We ran SCAN on neutral hydrogen at an interstitial site in RuBr$_3$ (space group P6$_3$/mcm) (24-site supercell) (remark: doubtful) and found that its N(E) within ~0.4 eV of E$_F$ is 0.384 states/eV per atom. We ran PBE on WTi$_9$Ge$_6$ (space group Amm2) and found that its N(E) within ~0.4 eV of E$_F$ is 0.804 states/eV per atom. We ran PBEsol on Sb substituting for Ir in IrO2 (space group P42/mnm) (25% Sb) (remark: doubtful: the average over energy may be far from the value at the Fermi level itself, and can even change the other way) and found that its N(E) within ~0.4 eV of E$_F$ is 0.383 states/eV per atom. We ran PBEsol on C14 Mn$_2$Zr (space group P6$_3$/mmc) and found that its N(E) within ~0.4 eV of E$_F$ is 1.304 states/eV per atom, its spin polarization near E$_F$ is 11.18 % and its largest local magnetic moment (spin contribution) is 0.861 μB. When a platinum dopant on a ruthenium site in Ru$_2$Th (space group I4$_1$/amd) (+1% biaxial strain in the (001) plane, 1/16 doping) is calculated with PBEsol, the N(E) within ~0.4 eV of E$_F$ is 1.088 states/eV per atom. When a neutral Mo vacancy (site 2 of 2) in W2Mo3 (space group C2/m) (25-atom cell) is calculated with r²SCAN, the N(E) within ~0.4 eV of E$_F$ is 0.531 states/eV per atom. We ran PBEsol on a neutral Ti vacancy in TiCoNiSi6 (space group P3m1) (36-atom cell) and found that its N(E) within ~0.4 eV of E$_F$ is 0.308 states/eV per atom. When AuCo$_3$ (space group Pm$\bar{3}$m) is calculated with PBEsol, the N(E) within ~0.4 eV of E$_F$ is 1.159 states/eV per atom, the spin polarization near E$_F$ is -77.09 % and the largest local magnetic moment (spin contribution) is 1.718 μB.